Simulation summary

We ran DD-RSH-CAM on Ag4TeS7 (space group P1, No. 1) ((001) biaxial strain, ε∥ = +3.6%, ε⊥ = 0) and found that its calculated smallest valence-to-conduction band gap at the same k-point is 2.912 eV.
When GaAlNa2S4 (space group I-42m, No. 121) is calculated with r2SCANh, the calculated smallest valence-to-conduction band gap at the same k-point is 4.443 eV.
When Be2SSe (space group I-42d) (at 8 GPa) is calculated with LDA (VWN), the calculated smallest valence-to-conduction band gap at the same k-point is 2.474 eV.
When Ag2CaBaTe2F2 (space group P4mm, No. 99) is calculated with HSE, the calculated smallest valence-to-conduction band gap at the same k-point is 2.203 eV.